Computed values

PW91 predicts that GaAlO3 (R3c) (+1% biaxial strain in the (0001) plane, other dimensions held) has a directional harmonic mean hole mass ⟨1/m_h*⟩⁻¹ of 1.553 m_e.

GGA-PBEsol predicts that a two-dimensional (2D) nanosheet of Bi₂Sb₂SeTe₅ (remark: doubtful) has a directional harmonic mean hole mass ⟨1/m_h*⟩⁻¹ of 1.128 m_e.